* interstitial H near the interface of Si3N4 on GaN(1-100), 2.2 Å into the GaN from interface 2, bonded to 1 N at charge +1, bonded to 3 Ga at charge -1: r2SCAN meta-GGA (remark: one site in one model; shallow levels aren't counted; its rebonding leaves an atom further out short of a bond) charge state stable throughout the band gap of GaN 1 e
* gallium on the silicon site near the interface of SiO₂ on polar-face GaN, 2.5 Å into the amorphous SiO2 from interface 1, the Ga face, (0001), of GaN against SiO2, at a site bonded to 4 O: HSE06 hybrid DFT (remark: one site in one model; shallow levels aren't counted) charge state stable throughout the band gap of GaN -1 e
* O vacancy close to the GaN(0001)/Al₂O₃ interface, 1.1 Å into the amorphous Al2O3 from interface 2, the N face, (000-1), of GaN against Al2O3: r2SCAN meta-GGA (remark: one site in one model; shallow levels aren't counted; the defect moves or rebonds away from this site; a lower structure may be missing) charge state stable throughout the band gap of GaN 2 e
* N vacancy near the heterointerface of Al₀.₅Ga₀.₅N grown pseudomorphically on GaN(0001), 3.6 Å into the GaN from interface 2, the N face, (000-1), of GaN against Al0.5Ga0.5N, at a site bonded to 4 Ga: r2SCAN meta-GGA (remark: one site in one model; shallow levels aren't counted) charge state stable throughout the band gap of GaN 1 e